According to r2SCAN+rVV10, MoO₃ (P6/mmm, No. 191) has a D(E) averaged from about 0.2 eV below to about 0.2 eV above EF of 0.153 states/eV per atom and an average band velocity magnitude at EF of 5.973 10⁵ m/s. According to optB88-vdW, Mo₂NbTa (Pmmm, No. 47) has a D(E) averaged from about 0.2 eV below to about 0.2 eV above EF of 0.671 states/eV per atom and an average band velocity magnitude at EF of 6.868 10⁵ m/s.